{"formula": "Ni5Sn", "sg": "Cmmm", "xc": "MACE-MPA-0 (machine-learned potential)", "ΔEf [eV per atom]": -0.09}
{"formula": "L12 CrPt3", "case": "point defect Cu(Cr), 1 in every 8 substituted", "xc": "r2SCAN", "remark": "doubtful", "ΔE_sub [eV]": 0.76}
{"formula": "Mg2YGa4(001) slab", "sg": "C2/c", "case": "14.4 Å thick", "xc": "HSE06", "vacuum work function [eV]": 3.88}
{"formula": "SrCuMnGe2(100) slab", "sg": "I-4m2", "case": "6.3 Å thick", "xc": "HSE06", "N(E) within ~0.2 eV of EF [states/eV per atom]": 0.240, "largest atomic spin magnetic moment [μB]": 4.094}
{"formula": "ZnMoF6", "sg": "C2/m", "case": "freestanding sheet, 1 layer thick", "xc": "HSE06", "largest atomic spin magnetic moment [μB]": 1.277}
{"formula": "alpha-nickel molybdate", "case": "point defect Si(Ni) (site 2 of 2), 1 in every 4 substituted", "xc": "PBEsol", "total spin moment ms of the cell [μB]": 4, "largest atomic spin magnetic moment [μB]": 1.253}
{"formula": "infinite-layer SrCuO2", "case": "point defect F(O), 1 in every 16 substituted", "xc": "SCAN+rVV10", "remark": "doubtful: it includes the strain energy of another functional's geometry", "ΔE_sub [eV]": -1.59}
{"formula": "Mn3Ni", "sg": "P6_3/mmc", "xc": "PET-OMat-S (machine-learned potential)", "Hill-averaged shear modulus GH [GPa]": 116.7, "VRH Young's modulus [GPa]": 259.5, "stiffness matrix element C11 [GPa]": 296.5, "stiffness matrix element C12 [GPa]": 55.98, "stiffness matrix element C13 [GPa]": 16.46, "stiffness matrix element C33 [GPa]": 244.2}
{"formula": "HfZrSi2Se8", "sg": "I-4", "xc": "HSE06", "calculated bandgap [eV]": 0.48}
{"formula": "BaCuPS4", "sg": "I-4", "case": "neutral point defect V(P), pure-element reservoirs, 28-atom supercell", "xc": "r2SCAN", "ΔEf [eV]": 1.89}
{"formula": "Fe2Si3", "sg": "P-3m1", "case": "point defect Ru(Fe), 1 in every 18 substituted", "xc": "optB86b-vdW", "remark": "doubtful: it includes the strain energy of another functional's geometry", "ΔE_sub [eV]": 0.42}
{"formula": "Co2NiCu5", "sg": "Pmm2", "case": "neutral point defect Cu(Co) (site 2 of 2), calculated in a cell of 32 atoms", "xc": "r2SCAN", "N(E) within ~0.4 eV of EF [states/eV per atom]": 0.618, "spin polarisation near the Fermi level [%]": -32.80, "total spin moment ms of the cell [μB]": 12.69, "largest atomic spin magnetic moment [μB]": 1.913}
{"formula": "La5Ag2In", "sg": "I4/mcm", "case": "neutral point defect V(In), calculated in a cell of 32 atoms", "xc": "HSE06", "N(E) within ~0.4 eV of EF [states/eV per atom]": 1.006}
{"formula": "AgNCO", "sg": "P2_1/m", "case": "point defect B(N), 1 in every 12 substituted", "xc": "r²SCAN+rVV10", "ΔE_sub [eV]": 2.58}
{"formula": "GaAl4PAs4(010) slab", "sg": "Cm", "case": "6.0 Å thick", "xc": "PBEsol", "VBM depth below vacuum [eV]": 5.35}
{"formula": "BaRuRhP2", "sg": "I-4m2", "xc": "HSE06", "calculated bandgap [eV]": 0.00}
{"formula": "Sr3MnN3(0001) slab", "sg": "P6_3/m", "case": "5.2 Å thick", "xc": "PBEsol", "vacuum work function [eV]": 2.52}
{"formula": "InGaSe3", "sg": "Cc", "case": "(010) surface, 17.9 Å film", "xc": "HSE06", "mean nearest-neighbor separation [Å]": 2.424, "film thickness measured between the outermost atomic centers [Å]": 16.74, "shortest interatomic contact [Å]": 2.332}
{"formula": "KHgC2N2I", "sg": "Cmcm", "case": "point defect Al(Hg), 1 in every 6 substituted", "xc": "SOGGA11", "remark": "doubtful: it includes the strain energy of another functional's geometry", "ΔE_sub [eV]": 0.50}
{"formula": "Y4InSe3(100) slab", "sg": "I4/mmm", "case": "8.7 Å thick", "xc": "HSE06", "calculated bandgap [eV]": 0.00}
{"formula": "Ti2Ni9Zn", "sg": "P4/mmm", "case": "neutral point defect Ni(Zn), calculated in a cell of 48 atoms", "xc": "TASK", "N(E) within ~0.4 eV of EF [states/eV per atom]": 0.644, "spin polarisation near the Fermi level [%]": -45.31, "total spin moment ms of the cell [μB]": 6.324, "largest atomic spin magnetic moment [μB]": 0.954}
{"formula": "rock-salt zirconium nitride", "sg": "Fm-3m", "case": "point defect Ca(Zr), 1 in every 27 substituted", "xc": "HISS", "N(E) within ~0.4 eV of EF [states/eV per atom]": 0.233}
{"formula": "MgSnC2O6", "sg": "R-3", "case": "neutral point defect V(O), pure-element reservoirs, 40-atom supercell", "xc": "MACE-MPA-0 (machine-learned potential)", "ΔEf [eV]": 4.78}
{"formula": "Fe7Co(100) slab", "sg": "I4/mmm", "case": "9.9 Å thick", "xc": "r2SCAN", "mean nearest-neighbor separation [Å]": 2.434, "film thickness measured between the outermost atomic centers [Å]": 8.176, "shortest interatomic contact [Å]": 2.373}
{"formula": "Y2Fe2CSi2", "sg": "C2/m", "xc": "PET-OMat-S (machine-learned potential)", "incompressibility [GPa]": 127}
{"formula": "Ca3PbAg4Bi4", "sg": "Cm", "xc": "PBEsol", "density [g/cm3]": 8.503, "mean nearest-neighbor separation [Å]": 2.958, "a-axis lattice constant [Å]": 17.43, "lattice parameter b [Å]": 4.865, "cell length c [Å]": 8.374, "lattice angle β of the conventional cell [degrees]": 118.7}
{"formula": "Cs2Al2P2S", "sg": "C2/m", "case": "neutral point defect P(S), calculated in a cell of 35 atoms", "xc": "LDA", "total spin moment ms of the cell [μB]": 1, "largest atomic spin magnetic moment [μB]": 0.252}
{"formula": "In5As2Sb3", "sg": "R-3m", "case": "(11-20) surface, 4.1 Å film", "xc": "LDA", "remark": "doubtful: it includes the strain energy of another functional's geometry", "surface energy σ [J m-2]": 0.51}
{"formula": "ScPd5As", "sg": "P4/mmm", "case": "point defect Si(As), 1 in every 4 substituted", "xc": "MACE-MPA-0 (machine-learned potential)", "ΔE_sub [eV]": -0.70}
{"formula": "lithium nitrate", "sg": "C2/c", "xc": "r2SCAN", "calculated widest band gap in the vicinity of the Fermi level [eV]": 3.585, "calculated electronic gap between occupied and empty levels [eV]": 3.585}
{"formula": "Au8In", "sg": "C2/m", "case": "neutral point defect C(i), calculated in a cell of 27 atoms", "xc": "PBEsol", "max. displacement of host atoms [Å]": 0.147}
{"formula": "Y2Cu2Te", "sg": "P-6m2", "case": "Co substituting for Cu (site 2 of 2), 1 in 12", "xc": "r2SCAN", "N(E) within ~0.4 eV of EF [states/eV per atom]": 0.619}